Simulation summary

Formula; Space group; System; Functional; Remark; Isotropic HFCC of titanium-47 [MHz]; Axial component of the ⁴⁷Ti hyperfine tensor, (A∥ − a_iso)/2 [MHz]
anatase TiO2; I41/amd; Fe on Ti's site, charge 0, spin 2, about D2d symmetry, nucleus: Ti with 6 O at 1.89 to 2.01 Å, 3.78 Å from the atom with the most spin, mean of 4 alike; DD-PBE0 on HSE06 geometries; hardly checked against measurements for such a metal; -0.43; -0.18